monoclinic BaFe<sub>2</sub>F<sub>8</sub> (C2); HSE06; lattice constant a: 13.94 Å; unit cell dimension b: 4.712 Å; lattice parameter c: 4.773 Å